{"compound": "MoCsSe2", "space_group": "Immm", "method": "r2SCAN meta-GGA", "V/N [Å3/atom]": 35.8}